DFT results

When monoclinic Ge3N8Si2Sn (Pm) is calculated with vdW-DF-C09, the formation enthalpy is -0.50 eV atom⁻¹.
We ran DFT (PBE) on a (110)-oriented surface of clausthalite (PbSe) (8.8 Å slab) and found that its IP is 4.70 eV.